Computed values

Within vdW-DF-cx, BrPdTe [C2/m, No. 12] (remark: doubtful: the gap is so narrow that the bands may be inverted) is found to have a m_h* (harmonic average over directions) of 0.550 m₀.

C₂₀H₁₄N₂ [P1̄, No. 2] was studied in r2SCAN+D3(BJ) (remark: doubtful: the cell isn't fully relaxed), where its m_h* (harmonic average over directions) equals 3.032 m₀.

F₆LiRbZr [P312, No. 149] was studied in hybrid DFT (HSE06) (remark: doubtful), where its m_h* (harmonic average over directions) equals 6.329 m₀.

BrHf₂IN₂ [Pmm2, No. 25] was studied in r2SCAN+D3(BJ) (remark: doubtful), where its m_h* (harmonic average over directions) equals 0.431 m₀.

Hf2ZrSiO8 [Cmm2] was studied in DFT-PBEsol, where its m_h* (harmonic average over directions) equals 2.171 m₀.

BrC₇F₄N [Pna2₁, No. 33] (under 3 GPa) was studied in r2SCAN+D3(BJ), where its m_h* (harmonic average over directions) equals 2.315 m₀.

Within DFT (r2SCAN), ordered Cd₀.₄Zn₀.₆Se [I4̄m2, No. 119] is found to have a m_h* (harmonic average over directions) of 0.274 m₀.

Cd2AlNS2 [Cmc21] was studied in DFT (r2SCAN), where its m_h* (harmonic average over directions) equals 0.762 m₀.

ordered Hf₀.₇₅Zr₀.₂₅O₂ [P4̄m2, No. 115] was studied in SCAN (remark: doubtful), where its m_h* (harmonic average over directions) equals 1.246 m₀.

Within MS0, PtS₆SnTi [P3m1, No. 156] is found to have a m_h* (harmonic average over directions) of 1.525 m₀.

Within GLLB-SC, Cd₂CuGaS₄ [I4̄2m, No. 121] (ε_[001] = -0.5%, uniaxial) is found to have a m_h* (harmonic average over directions) of 0.777 m₀.

Cl₆Li₂Pt [Fm3̄m, No. 225] was studied in DFT-PBEsol, where its m_h* (harmonic average over directions) equals 1.964 m₀.